Calculated properties

Calculations on the reaction Ru(tmm)(CO)3 → Ru(tmm)(CO)2* + CO* (Ru(tmm)(CO)3 = tricarbonyl(trimethylenemethane)ruthenium) at a full inhibitor layer of aniline (bound by aniline → C6H6N* + ½ H2; 4.0 per nm²), less one molecule per cell, on Ru(0001), with a quarter layer of O in hcp hollows (2×2) (1.76 nm² cell) with rev-vdW-DF2//r²SCAN+rVV10 (remark: not checked against measurements) yield a reaction energy (from the separated reactants to the adsorbed products) of -0.69 eV.
Calculations on the reaction O-H* + LaCp3 → O-La(C5H5)2* + CpH (LaCp3 = tris(cyclopentadienyl)lanthanum) at a full inhibitor layer of (dimethylamino)trimethylsilane (bound by SiMe3(NMe2) + H* → SiC3H9* + C2H7N; 2.8 per nm²) on a-SiO2 (4.1 OH/nm²) (1.45 nm² of surface per supercell) with HSE06-D3(BJ)//r²SCAN+rVV10 (remark: not checked against measurements; a spectator ligand has slipped on or left its metal; one patch of a glass that a learned potential made; the slab has a lower form) yield a transition-state energy (relative to the separated reactants) of 2.20 eV, a shift of the transition-state energy by the inhibitor (inhibited less uninhibited surface, each at its best site) of 3.02 eV and a reaction energy (from the separated reactants to the adsorbed products) of 1.71 eV.